First-principles data

r2SCAN on r2SCAN+rVV10 geometries gives a C atom (in CH3; bonded to 3 H, and to Ge of the surface) of reacted GaMe3 (split into C2H6Ga (on Ge) and CH3 (on Ge)) on clean Ge(100)-p(2×2) surface with asymmetric dimers (areal coverage of 0.78 per square nanometer) (remark: other products may be lower) a Bader charge of C (ground state) of -0.36 e, a Bader charge of C (with the core hole, counting its charge) of -1.23 e and an adsorbate's gain of Bader electrons with the core hole (which overstates the charge transfer) of 0.41. ωB97X-D3(BJ) predicts that gaseous P(CF3)3 (name: tris(trifluoromethyl)phosphine) has a Hirshfeld charge on the P atom of 0.13 e and a Hirshfeld charge on each trifluoromethyl ligand of -0.04 e. transition-state theory on RPBE with PBEsol's prefactor gives a single W adatom on W(110) with a 3:1 W:Mn mixed surface layer (remark: not checked against measurements; the added element's arrangement is assumed; the prefactor is assumed, and may be tenfold off) a rate per path of exchange with a surface atom (25 °C) of 7.6e-27 s⁻¹, a rate per path of exchange with a surface atom (100 °C) of 4.1e-19 s⁻¹, a rate per path of exchange with a surface atom (250 °C) of 2.6e-10 s⁻¹ and a rate per path of exchange with a surface atom (400 °C) of 2e-05 s⁻¹. PBEsol on HSE06 geometries gives a substitutional vanadium atom in diamond cubic Si (space group Fd-3m) (charge -1, spin 1, about Td symmetry, nucleus: Si with 4 Si at 2.34 to 2.36 Å, 3.88 Å from the atom with the most spin, mean of 12 alike) a net spin on the atom (in its Voronoi cell) of 0.006 electrons. LAK on r2SCAN geometries gives 4H-SiC (P63mc) doped with 7.6×10²⁰ cm⁻³ B (1.56% of the C sublattice) (ordered array of neutral impurities on quasi-cubic (k) sites, 4 nearest-neighbor Si, pure host's r2SCAN lattice, local symmetry 3m, spin-orbit coupling neglected) (remark: not checked against measurements; another form is close in energy, and other methods may prefer it; its carriers are neither clearly free nor bound) a magnetic moment per dopant of 0.41 μB, a magnetic moment on B of 0.06 μB and a magnetic moment on B's neighbors of 0.04 μB. scalar-relativistic Hartree-Fock gives the Kr–Ag pair (neutral atoms, isolated) (lowest potential curve found, separated-atom asymptote set to zero) (remark: not checked against measurements) an interaction energy (2.2 Å apart) of 2.125 eV, an interaction energy (2.4 Å apart) of 1.186 eV, an interaction energy (2.6 Å apart) of 0.705 eV, an interaction energy (2.8 Å apart) of 0.442 eV and an interaction energy (3 Å apart) of 0.287 eV. r2SCAN+rVV10 gives Al/F co-substituted polar orthorhombic HfO2, Al at 3.12% of the cation sublattice and F at 1.56% of the anion sublattice (σ = 0, Hf31AlO63F SQS (one configuration), homogeneous P reversal through P4_2/nmc) (remark: not checked against measurements; the tetragonal structure is distorted) a switching barrier of 75.6 meV per formula unit, an energy of the reversed state relative to the start, with the dopants left in place of 9.2 meV per formula unit and a spontaneous polarization (half the charge switched along c) of 50.7 μC/cm². B2GP-PLYP-D3(BJ)//ωB97X-D3(BJ) gives the gas-phase ion-pair formation e⁻ + HfCl(NMe2)2 → Hf(NMe2)2⁺ + Cl⁻ + e⁻ (remark: not checked against measurements) a thermochemical threshold energy at 0 K of 7.42 eV. ωB97M-V/C-PCM//B3LYP-D4 gives the aqueous cleavage of the Si-O bond of Si(C3H7)(OH)2-OSiH3 (a cluster model of a low-k film or a silane's monolayer) by HF2⁻ (with 3 extra explicit water molecules and 1 M etchant, via an associative route) (remark: this method missed its lab check) a Gibbs energy of the reactant complex relative to the separated reactants (25 °C) of 15.7 kJ/mol, a Gibbs energy of the first transition state relative to the separated reactants (Si-F forms, 25 °C) of 63.8 kJ/mol, a Gibbs energy of the intermediate relative to the separated reactants (adduct, 25 °C) of 47.4 kJ/mol, a Gibbs energy of the second transition state relative to the separated reactants (Si-O breaks and H transfer, 25 °C) of 54.3 kJ/mol and a Gibbs energy of the product complex relative to the separated reactants (25 °C) of 20.3 kJ/mol. rev-vdW-DF2 gives the reaction SiHBr* → SiH* + Br* on Si-terminated ZrSi2(021) (axes c < a < b) (remark: not checked against measurements) a reaction energy (each species adsorbed separately) of -0.87 eV. r2SCAN+rVV10 gives a free-standing (-111) film of 8 cation layers cut from monoclinic (P21/c) Hf0.5Zr0.5O2 (Hf and Zr in alternate planes, in-plane lattice relaxed, with areas as cut, bare) (remark: not checked against measurements) a spacing between cation layers 7 and 8 (counted from the face with the higher vacuum level) of 3.176 Å. LAK + Boltzmann transport with a constant mean free path predicts that hexagonal intermetallic KAu5 (space group P6/mmm) (r2SCAN-relaxed structure) (remark: the same calculation in r2SCAN missed its lab check) has an ordinary weak-field Hall coefficient at 295 K (negative if electron-like) (field along a) of -2.06 ×10⁻¹⁰ m³/C, an ordinary weak-field Hall coefficient at 295 K (negative if electron-like) (field along c) of -4.05 ×10⁻¹⁰ m³/C and an ordinary weak-field Hall coefficient at 295 K (negative if electron-like) (averaged over directions) of -2.72 ×10⁻¹⁰ m³/C. HSE06 on r2SCAN geometries gives an O atom (bonded to 2 In, 1 Ga and 1 Zn; 3.33 Å from the defect) at interstitial H (charge +1; as a hydroxyl; nearest metals In at 2.5 Å, Zn at 2.5 Å, Zn at 2.5 Å, Ga at 2.7 Å and Ga at 3.0 Å) in amorphous InGaZnO_x (In/Ga/Zn molar ratio 3/1/2) (remark: such values missed their lab check; a learned potential made the glass) a quadrupole coupling C_Q of ¹⁷O of 2.49 MHz. rev-vdW-DF2 with HSE06 band edges gives Be replacing Mo (Be_Mo) in molybdenite (MoS2) (space group P6_3/mmc) (using elemental reference phases for the atomic chemical potentials) (remark: not checked against measurements) a formation energy with Fermi level in mid gap of 4.23 eV and a most stable charge with Fermi level in mid gap of -1 e. CCSD(T)//ωB97X-D3(BJ) gives gaseous AlMe3 (name: trimethylaluminium (TMA)) (remark: not checked against measurements; the ion is at best metastable) an adiabatic electron affinity of -0.03 eV and an anion vertical detachment energy of 0.64 eV. r2SCAN meta-GGA predicts that H at an interstitial site (H_i) in cubic diamond (C) (total spin moment of 1 μB in the 0 charge state and 0 μB in the -1 charge state) (remark: this method missed its lab check) has a transition level above valence band (0/-1) of 3.36 eV and a transition level below conduction band (0/-1) of 1.00 eV. PW6B95-D3(BJ)//ωB97X-D3(BJ) predicts that the product complex of the gas-phase reaction Si(OCH3)3(CH2CH2CH3) + Si(NH2)4 → Si(NH2)3(NHSi(OCH3)2(CH2CH2CH3)) + CH3OH (singlet; second reactant: a molecular model of an amino group; surface modeled: silicon nitride) (remark: not checked against measurements) has an enthalpy at 298 K relative to the separated reactants of -1.9 kJ/mol. DD-r2SCAN predicts that the complex formed by H at an interstitial site and F at an interstitial site (H_i–F_i) in baddeleyite-type HfO2 (spin magnetic moments of 1 and 0 μB in charge states -1 and -2, respectively, metastable in charge state -2) (remark: one charge is never the lowest (negative U); the pair isn't bound at some charges) has a mass-weighted displacement ΔQ between the charge states (-1/-2) of 2.24 amu^½ Å and a largest displacement of an atom between the charge states (-1/-2) of 0.13 Å. ωB97M-V//ωB97X-D3(BJ) predicts that the gas-phase dissociation IrCl(CO)2 → Ir(CO)2 + Cl (remark: not checked against measurements; includes a large, rough spin-orbit shift) has a bond dissociation energy at 0 K of 3.78 eV. r2SCAN+rVV10 predicts that a C atom (in a molecule with no bond to the surface; bonded to 2 H, O and C) of intact adsorbed BuOH on α-cristobalite SiO2(101) with 4.9 single silanols per nm² (coverage 0.61 per nm²) has a bond length C-H of 1.09 Å, a bond length C-O of 1.44 Å, a bond length C-C of 1.52 Å and a height above the adsorbate-free surface's top heavy atom of 2.3 Å. ωB97M-V//ωB97X-D3(BJ) gives gaseous Mo(SiH2Cl)Cl3 a ground-state spin multiplicity of 3. r2SCAN+rVV10 on rescaled PBEsol geometries gives the step edge parallel to [01-1] (vicinal tilt toward (111)) between (211) terraces of cubic Mo (space group Im-3m) (1 ML high, unreconstructed) (remark: this method missed its lab check; not converged with the slab's thickness or the k-mesh; depends on the convention for the terraces' area, here their perpendicular projection) a step formation energy per length (extrapolated to an isolated step from terraces 6.3 to 14.4 Å wide) of 84.7 meV/Å. CCSD(T)//ωB97X-D3(BJ) gives the electron-impact fragmentation of Rh(CO)(NO) gas into the positive ion Rh(CO)⁺ and the negative ion NO⁻ (remark: not checked against measurements; some of this molecule's thresholds have a large triples correction) a thermochemical threshold energy at 0 K of 10.37 eV. B2GP-PLYP-D3(BJ)//ωB97X-D3(BJ) gives the gas-phase dissociative ionization e⁻ + ZnCl(dmae) → Zn(dmae) + Cl⁺ + 2 e⁻ (dmae: 2-dimethylaminoethoxo) (remark: not checked against measurements) a thermochemical threshold energy at 0 K of 17.55 eV.